Simulation summary

An O atom (neighbours Ga at 1.87 Å (which has 4 O), In at 2.15 Å (5 O), In at 2.19 Å (5 O); 2.86 Å from the defect) at an O vacancy (charge 0; the missing O was bonded to 3 In; nearest metals In at 1.8 Å, In at 2.3 Å, In at 2.3 Å, Ga at 3.6 Å and Zn at 3.6 Å) in low-density non-crystalline InGaZnO₄ (mass density 5.53 g/cm³) (smeared by 1 eV, energy axis anchored to the peak position measured for ZnO) was studied in LAK with a full core hole on r²SCAN geometries (remark: not checked against measurements; a learned potential made the glass), where its peak absorption cross section at the oxygen K edge (1st peak out of 3) equals 0.90 Mb, its oxygen K-edge photoabsorption cross section at peak 2 of 3 equals 0.70 Mb and its O K-edge XANES intensity at the top of peak 3 of 3 (as a cross section) equals 0.65 Mb.